Computed values

anatase polymorph of TiO2 with 1 Sc and 1 P incorporated substitutionally at Ti sites for every 16 formula units, most favorable arrangement found, no external stress
functional: DFT-LDA
remark: the same calculation in r2SCAN+rVV10 missed its lab check; these methods wrongly put other TiO2 phases below rutile
total energy referenced to the rutile polymorph: -15.0 meV per formula unit

anatase polymorph of TiO2 with 1 La and 1 V incorporated substitutionally at Ti sites for every 16 formula units, most favorable arrangement found, no external stress
functional: GGA-PBEsol
remark: the same calculation in r2SCAN+rVV10 missed its lab check; the rutile cell is partly reconstructed; the rutile cell can't hold a distortion that may lower it; these methods wrongly put other TiO2 phases below rutile
total energy referenced to the rutile polymorph: -58.0 meV per formula unit